PBE0 gives Mg$_2$Ti$_3$O$_8$ (space group P$\bar{1}$) a volume of 11 Å³ per atom.

r²SCAN gives Ti$_6$Ru$_3$Os$_3$AsP$_5$ (space group P31m) a volume of 14 Å³ per atom.